Q: What does HISS give for a Si dangling bond (backed by two Si and one O) near the interface of SiO2 on Si(001) (model 3) (0.7 Å into the Si from interface 2, total charge 0, reaction: Si-H + HF → Si-F + H2) (remark: one path at one site in one model; an end point may not be fully relaxed; the products have a lower arrangement; not checked against measurements)?
A: The energy of the reaction end point, taking the isolated charge-neutral passivated site plus HF(g) as zero is -0.01 eV.